crystal & system & method & remark & log10 of the net rate per site in s⁻¹ at 250 °C, ignoring competing reactions & log10 of the net rate per site in s⁻¹ at 400 °C, ignoring competing reactions & log10 of the net rate per site in s⁻¹ at 550 °C, ignoring competing reactions \\
\hline
a-SiO$_{2}$ with an OH site density of 4.1 sites/nm² & reaction O-H* + WF6 → O-WF5* + HF at a full inhibitor layer of bis(dimethylamino)dimethylsilane (bound by SiMe2(NMe2)2 + H* → SiC4H12N* + C2H7N; 2.1 per nm²), less one molecule per cell,, 1.45 nm² cell, gas at 10 Pa & transition-state theory on rev-vdW-DF2//r²SCAN+rVV10 & not checked against measurements; one patch of a glass that a learned potential made; the reference layer relaxed to a lower form; the slab has a lower form; with estimated vibrations & -8.3 & -6.6 & -5.5 \\